Crystal; Symmetry; Method; Remark; ΔEf [eV/atom]
LiZn2AlSe4; I-4; HSE06 hybrid DFT; -; -1.05
CoNi₄V₄; I4/mmm, No. 139; DFT-LDA; doubtful: it includes the strain energy of another functional's geometry; -0.15
Sc4Bi2SeS; I-4m2; rev-vdW-DF2; doubtful: it includes the strain energy of another functional's geometry; -1.18
HgMgS₃Zn; P3m1, No. 156; DFT-LDA; -; -0.90